Computed values

Ni3Rh3Pt (R-3, no. 148) by r2SCAN → volume 12.8 Å³ per atom
La2Pt8B (Amm2) by r2SCAN → volume 17.9 Å³ per atom
FeIr5 (Cmmm, no. 65) by r2SCAN → volume 13.9 Å³ per atom
Sn2VCl6 (P21/c, no. 14) by r2SCAN+U+rVV10 → volume 26.1 Å³ per atom